monoclinic HfO2 [P21/c], Ta on Hf's site, charge +1 | r²SCAN | Bader charge of Hf (mean over 2 atoms 3.5 Å from the defect's centre): 2.65 e | Bader charge of Hf (one atom 3.6 Å from the defect's centre): 2.65 e | Bader charge of O (one atom 3.6 Å from the defect's centre): -1.29 e | Bader charge of Hf (one atom 3.9 Å from the defect's centre): 2.66 e